First-principles data

| crystal | case | functional | quadrupole coupling eQVzz/h of ²⁷Al [MHz] | field-gradient asymmetry η | net spin on the atom (in its Voronoi cell) [electrons] | net s spin on the atom (in its PAW sphere) [electrons] | net p spin on the atom (in its PAW sphere) [electrons] |
|---|---|---|---|---|---|---|---|
| aluminum nitride | N-site vacancy neighboring substitutional Si on the Al site (V_N–Si_Al), charge -1, spin 1/2, about Cs symmetry, nucleus: Al with 4 N at 1.89 to 1.91 Å, 3.33 Å from the atom with the most spin, mean of 2 alike | HSE | -2.40 | 0.81 | 0.006 | 0.002 | 0.002 |